Simulation summary

When an isolated Co adatom on Co(0001) with in-surface Al at a concentration of 1/4 ML is calculated with RPBE (remark: the same calculation in r2SCAN+rVV10 missed its lab check on metal adatoms; the added element's arrangement is assumed), the adsorption energy from the free atom (negative if bound) is -3.475 eV.
When β-Ta2H in C222 (r2SCAN structure, axes a < b < c) is calculated with GGA-PBEsol, the product ρλ of resistivity and mean free path (constant mean free path, along a) is 7.68 ×10⁻¹⁶ Ω m², the product ρλ of resistivity and mean free path (constant mean free path, along b) is 9.45 ×10⁻¹⁶ Ω m², the product ρλ of resistivity and mean free path (constant mean free path, along c) is 9.71 ×10⁻¹⁶ Ω m² and the product ρλ of resistivity and mean free path (constant mean free path, from the conductivity's mean over directions) is 8.85 ×10⁻¹⁶ Ω m².
We ran rev-vdW-DF2//r2SCAN+rVV10 on the reaction GeH3SiH3(g) + H* → SiH3* + GeH4(g) (exchange with a surface group; the molecule's Si atom gives one of its own H atoms to the leaving group, and takes the surface's) at a surface Si atom on (110)-oriented Si surface capped with H atoms (in-plane supercell area of 1.25 nm²) (remark: not checked against measurements) and found that its activation barrier (from the adsorbed state) is 1.81 eV, its transition-state energy (relative to the separated reactants) is 1.55 eV, its reverse barrier (from the adsorbed products) is 1.82 eV and its overall barrier (largest rise from any state to a later one, desorption included) is 1.81 eV.
When the complex formed by hydrogen at an interstitial site and an oxygen self-interstitial in alpha-Al₂O₃ in R3̄c, No. 167 (charge state -1) is calculated with r²SCAN (remark: such values missed their lab check, which had only other elements), the initial-state Al 2p binding-energy shift from the perfect crystal (one atom 1.4 Å from the defect's centre) is -0.07 eV, the initial-state Al 2p binding-energy shift from the perfect crystal (one atom 1.7 Å from the defect's centre) is -0.06 eV, the initial-state Al 2p binding-energy shift from the perfect crystal (one atom 2.4 Å from the defect's centre) is -0.25 eV, the initial-state Al 2p binding-energy shift from the perfect crystal (one atom 2.6 Å from the defect's centre) is -0.34 eV, the initial-state Al 2p binding-energy shift from the perfect crystal (one atom 2.9 Å from the defect's centre) is -0.27 eV and the initial-state Al 2p binding-energy shift from the perfect crystal (one atom 3.2 Å from the defect's centre) is -0.26 eV.